Computed values

compound	symmetry	case	functional	energy of adsorption of chlorine from D4-corrected HSE06 [eV]
La2CSe	R-3m	(10-14) surface, slab: large	the study of adsorption in HSE06+D4 (starting from r2SCAN's structures)	-1.83